compound	space group	case	functional	remark	result	measured
Fe2TeSO8F2	C2	Ni substituting for Fe, 1 in 4	r2SCAN+rVV10	-	net magnetic moment of the simulation cell (spin only) 4 μ_B; maximum local spin moment 3.909 μ_B	-
body-centered cubic Sr(311)	-	8.0 Å thick layer	DFT-PBEsol	-	work function 2.52 eV	Sr (Fm-3m): work function 2.74 eV (approximate, photoelectric threshold)
zinc-blende HgSe	F-43m	(110) surface, 4.3 Å film	r2SCAN+rVV10	doubtful: it includes the strain energy of another functional's geometry	E_surf 0.25 J m⁻²	-
rock-salt HfN(001)	-	4.5 Å thick layer	DFT-PBEsol	-	work function 2.88 eV	HfN (Fm-3m): work function 3.7 eV
Ga4As3P	P-43m	V_P[0], 32-atom simulation cell, with respect to the elemental phases	rSCAN	doubtful: it includes the strain energy of another functional's geometry	defect formation enthalpy ΔHf 3.99 eV	-
CdMg3SeTe3	Pmm2	-	DFT (LDA)	-	bulk modulus B 44 GPa	-
CdZnGeS4	Imma	-	DFT-r2SCAN	-	heat of formation -0.53 eV/atom	-
γ-CuI	F-43m	-	MACE-MPA-0 (machine-learned potential)	-	G_VRH 13.78 GPa; Hill Young's modulus EH 36.90 GPa; stiffness matrix element C11 49.30 GPa; stiffness matrix element C12 32.70 GPa; stiffness matrix element C44 19.34 GPa	C11 45.1 GPa (sphalerite), C12 30.7 GPa (sphalerite), C44 18.2 GPa (sphalerite)
PdCu2O4	C2/c	V_Pd[0], supercell of 28 atoms	HSE03	doubtful	net magnetic moment of the simulation cell (spin only) 2 μ_B	-
BaPCl(010)	Cc	4.7 Å thick layer	DFT-PBEsol	-	calculated band gap Eg 1.16 eV	-
Hg3SeTe2(11-20)	P3m1	9.1 Å thick layer	DFT-PBEsol	-	calculated band gap Eg 0.57 eV	-
AlCl3	-	Se_Cl in a sheet, biaxial strain ε∥ = +1%, Se doping level 4.17%	DFT (LDA)	-	net magnetic moment of the simulation cell (spin only) 1 μ_B; maximum local spin moment 0.373 μ_B	-
Ga4Al2SbP2N3	Pm	-	BLYP	doubtful: it includes the strain energy of another functional's geometry	mixing energy relative to Ga4Al2P3N3 and Ga4Al2Sb3N3 in the Pm structure 89.92 meV per atom	-
wurtzite InN	P63mc	(10-10) surface, 6.2 Å film	DFT-PBE	-	average nearest-neighbor distance 2.092 Å; film thickness (nucleus to nucleus) 4.184 Å; shortest interatomic distance 2.068 Å	-
Mg3Pr	Fm-3m	-	SCAN	not the ground state	net magnetization 0.64 μ_B/atom	-
AlGa3PAs2Sb	P1	P_i[0], supercell of 32 atoms	PBE+D3	-	calculated electronic gap between occupied and empty levels 0.156 eV	-